First-principles data

Sb2Te3, recoiling Te atom, tetradymite structure, bonded to 3 Sb, 140-atom cell at 0 K, at r2SCAN+rVV10's lattice, kicked along [-1 0.34 0.66 -0.45], 100° from pointing at a bonded neighbour, on a line that passes 1.7 Å from the Te atom 3.5 Å ahead; r²SCAN molecular dynamics (remark: not checked against measurements; the damage lies in a narrow window, as a stronger kick left none; from the kinematics of one head-on collision with a free atom); minimum incident H ion energy to transfer the threshold displacement energy (any surviving defect) 527 eV; minimum incident He ion energy to transfer the threshold displacement energy (any surviving defect) 139 eV; minimum incident B ion energy to transfer the threshold displacement energy (any surviving defect) 56.9 eV; minimum incident F ion energy to transfer the threshold displacement energy (any surviving defect) 36.3 eV; minimum incident Ar ion energy to transfer the threshold displacement energy (any surviving defect) 22.6 eV; minimum incident As ion energy to transfer the threshold displacement energy (any surviving defect) 17.6 eV
HfZrO4 (Pc), W on Hf's site next to interstitial H, polar orthorhombic phase, Hf and Zr in alternate (001) planes, charge 0, spin 1/2, about C1 symmetry, nucleus: O with 1 Hf at 2.10 Å, 1 H at 2.11 Å, 2 Zr at 2.15 to 2.26 Å and 1 W at 2.22 Å, 2.22 Å from the atom with the most spin; r²SCAN on HSE06 geometries; e²qQ/h for ¹⁷O -3.48 MHz; spin density integrated over the atom's Voronoi cell 0.016 electrons
O vacancy near the interface of amorphous Al2O3 on bixbyite In2O3(001), 4.8 Å into the bixbyite In2O3 from interface 2, at a site bonded to 4 In, Fermi level at the VBM of bixbyite In2O3, against O2 molecules; r2SCAN (remark: one site in one model; not converged with the cell's size; not checked against measurements); E_f (q = +2) 0.68 eV; E_f (q = +1) 2.32 eV
gas-phase dissociative electron attachment e⁻ + Zr(GeH3)(NMe2)3 → Zr(NMe2)3 + GeH3⁻; ωB97M-V//ωB97X-D3(BJ) (remark: not checked against measurements); thermodynamic threshold energy at 0 K 1.29 eV
calcium adatom on a free-standing trigonal-prismatic (2H) WS2 monolayer; HSE06 (remark: depends on the cell's size; not checked against measurements); E_f(q = 0), μ_Ca = μ(fcc Ca) 1.20 eV
WOCl4(a) → WOCl3(a) + Cl(a) on Si-terminated t-WSi2(112) predosed to a coverage of 12.1 O atoms/nm², 1.24 nm² of surface per periodic cell; harmonic transition-state theory on rev-vdW-DF2 (remark: this method missed its lab check on clean surfaces' barriers; the surface itself rearranges; the layer rearranges into a higher form than its reference, and a lower one may exist; an adsorbed state may be short-lived; the barrier may be far too high, as the path may not begin at the reactant's lowest pose; may include a further rebuilding of the surface; a lower path, on which other bonds change too, may exist); log10(k_rev/s⁻¹) at 300 °C, per site at unit coverages 5.1
reaction Rh(acac)(cod)* → Rh(cod)* + acac* on Rh(111) precovered with 11.4 Al per nm², 1.57 nm² cell, acac: acetylacetonate, cod: 1,5-cyclooctadiene; optB88-vdW//rev-vdW-DF2 (remark: the same calculation in rev-vdW-DF2 missed its lab check on clean surfaces' barriers; the layer has a lower arrangement that the search missed; the search may have missed a lower arrangement of the layer; it binds differently on the clean surface; the clean surface's value is doubtful); transition-state energy relative to that on the clean surface, both referenced to the gas phase -1.98 eV
α-quartz SiO2(0001) after exchange of 4.9 O/nm² for Cl at a Cl:O ratio of 2:1, starting from the bare siloxane termination, reaction O(surface) + 2 HCl(g) → 2 Cl(surface) + H2O(g), simulation cell with a 1.44 nm² cross-section parallel to the surface; HSE06//r²SCAN+rVV10 (remark: not checked against measurements; a rebuilt layer, which a real surface needn't reach); cumulative average reaction energy up to this coverage, starting from zero -0.12 eV; coverage-averaged reaction energy, 3.5 nm⁻² → this coverage 0.31 eV
one F atom replacing one O atom in amorphous In-Zn oxide (In:Zn atomic ratio 5:1), O site, d(Zn–O) = 1.86, 1.98 Å and d(In–O) = 2.04 Å in the defect-free cell; HSE06 (remark: a learned potential made the glass; not checked against measurements; one site in one model); Fermi level, counted upwards from the conduction band minimum, at which the ion takes two electrons and parts into a neutral O vacancy and a distant ion (charge +1) 0.41 eV
gas-phase dissociation MnCp(CO)2(CNMe) → MnCp(CO)2 + CNMe, CNMe: methyl isocyanide; PBE0-D3(BJ)//ωB97X-D3(BJ) (remark: not checked against measurements; the double hybrid and the other functionals disagree; a ground state's spin is unsure); BDE(0 K) 1.99 eV
the aqueous cleavage of the Si-H bond of Si(SiH3)3-H (a cluster model of silicon) by OH⁻, 6 further explicit waters, etchant at 1 mol/L, associative path; r²SCAN-D4/SMD//B3LYP-D4 (remark: this method missed its lab check); G_rel of the reactant complex (RC) at 25 °C, with the infinitely separated reactants set to zero 27.8 kJ/mol; ΔG‡(TS1) vs. separated reactants (Si–O formation, 25 °C) 56.6 kJ/mol; free energy of the adduct intermediate relative to the isolated reactants at 25 °C 44.0 kJ/mol; G(TS2) − G(separated reactants) for the Si–H bond-breaking and H-transfer step at 25 °C 72.9 kJ/mol; G(product complex) − G(separated reactants) at 25 °C -55.1 kJ/mol
O interstitial in amorphous Ga-Zn-O (Ga:Zn = 1:2), where the defect of charge 0 is a peroxide species, first O coordinated to Ga at 1.89 Å and Zn at 1.98 Å, second to Zn at 1.96 and 1.98 Å, EF at the bottom of the conduction band, with respect to 1/2 O2; HSE06 (relaxed in HSE06) (remark: a learned potential made the glass; not checked against measurements, and a related check on crystals missed; one site in one model; a lower form of another sort isn't counted); E_f (q = -1) -0.45 eV
rhombohedral InSe, platinum in an interstitial position; r²SCAN+rVV10 with HSE06 band edges (remark: a lower state may be missing; spin-orbit coupling matters here, and is left out; less sure for a partly filled d or f shell; a charge may not be stable); ε(0/+1) − Ev 0.00 eV; Ec − ε(0/+1) 1.15 eV
a CuInP2S6-type monolayer of CuBiP2Se6, relaxed from a polar start, dipole pointing up; PBEsol (remark: not checked against measurements; another form is lower than the polar one); valence band maximum with respect to the top-surface vacuum level -5.463 eV; conduction band edge with respect to the vacuum level above the slab -4.193 eV
a-In–Ga–Zn–O with cation ratio In:Ga:Zn = 2:1:3, Zn atom (bonded to 4 O and 1 H; to 4 O without the defect; 1.81 Å from the defect) at two interstitial H from a split H2 (charge 0; as one H on metal and a hydroxyl; the metals nearest to either H are Zn at 1.7 Å, Zn at 1.8 Å, Zn at 2.2 Å, In at 2.6 Å and In at 2.8 Å); HSE06 on r²SCAN geometries (remark: such values missed their lab check; a learned potential made the glass); zinc-67 quadrupolar coupling C_Q 4.6 MHz
protolytic elimination of HCl from NbCl3I2 + HI to form NbCl2I3 in the gas phase; PBE0-D3(BJ)//ωB97X-D3(BJ) (remark: the same calculation in ωB97M-V missed its lab check on transition metals' reaction enthalpies); ΔH of reaction at 298 K 1.7 kJ/mol
Al2La (Fd-3m), antisite disorder, long-range order parameter 0.76, where 1 is ordered and 0 random, atoms at rest, averaged over directions; r²SCAN + Kubo-Greenwood on PBEsol geometries (remark: not checked against measurements; from only two cells; the lattice partly rebuilt itself on relaxing); residual electrical resistivity 146 μΩ·cm
clean Ta(110), Ti atom (in C6H18N3Ti; bonded to 3 N, and to Ta of the surface) of the adsorbed product of the step Ti(NMe2)4 → Ti(NMe2)3* + NMe2*, surface coverage 0.81 nm⁻²; RPBE ΔSCF on r²SCAN+rVV10 geometries (remark: its lab check passed, but had no case like this; its calibration, in a metal, may not carry over; the product may have lower forms; less sure for a transition metal in a compound); Ti 2p3/2 BE (vs. EF, one-point calibration to experiment) 454.36 eV
a-InZnO (In:Zn = 1:5), Zn atom (bonded to 4 O; 3.08 Å from the defect) at interstitial H (charge -1; as H on metal; nearest metals Zn at 1.7 Å, Zn at 1.7 Å, Zn at 1.9 Å, Zn at 3.1 Å and Zn at 3.2 Å); r2SCAN (remark: such values missed their lab check; a learned potential made the glass; usually not the lowest form at this charge; the sign means little, as η is near 1); zinc-67 quadrupolar coupling C_Q 13.5 MHz; quadrupole asymmetry parameter η 0.92
GaP, nitrogen–vacancy complex (N_P–V_Ga), charge -1, spin 1, about C3v symmetry, nucleus: P with 4 Ga at 2.36 to 2.37 Å, 3.92 Å from the atom with the most spin, mean of 3 alike; PBEsol on HSE06 geometries; spin density integrated over the atom's Voronoi cell 0.034 electrons
interfacial W at coincident Cu(111)/3C-SiC(-1-1-1) (C-terminated), 1 solute per 0.72 nm², 13:9 surface unit cell match, twist angle 13.9°, SiC strain -1.4% and -1.4%; RPBE (remark: the same calculation in r2SCAN missed its lab check; an idealized interface, with no sites tried inside the SiC); change in ideal work of separation per segregant atom, Rice-Wang thermodynamic model, segregant on the Cu fracture surface (negative if embrittling) 0.67 eV
Al3Ru2 (I4/mmm, #139), vacancy-assisted silver migration, Ru sublattice, paired with V_Ru, rich limits at the elemental references or the onset of spontaneous vacancy formation, other compounds not considered; RPBE on r²SCAN geometries (remark: the same calculation in r2SCAN missed its lab check; an upper bound; diffusion in real samples may be far faster); activation energy for diffusion including vacancy formation in the ruthenium-rich limit 5.19 eV; activation energy for diffusion including vacancy formation in the aluminum-rich limit 3.51 eV
a single Co adatom on Al(111) with Bi in a quarter of its top layer; transition-state theory on RPBE (remark: not checked against measurements; the adatom is metastable, as it's lower once it enters or rearranges the surface; the adatom is partly embedded, or the surface buckles under it; the added element's arrangement is assumed; the prefactor is assumed, and may be tenfold off); kex per path, adatom ↔ surface atom (T = 25 °C) 4.6e+10 s⁻¹; kex per path, adatom ↔ surface atom (T = 100 °C) 1.5e+11 s⁻¹
a-GaZnO (Ga:Zn = 2:1), Zn atom (bonded to 4 O; 3.73 Å from the defect) at interstitial H (charge -1; as H on metal; nearest metals Ga at 1.6 Å, Zn at 1.8 Å, Zn at 3.0 Å, Ga at 3.4 Å and Ga at 3.4 Å); HSE06 on r²SCAN geometries (remark: such values missed their lab check; a learned potential made the glass; usually not the lowest form at this charge); zinc-67 quadrupolar coupling C_Q 15.9 MHz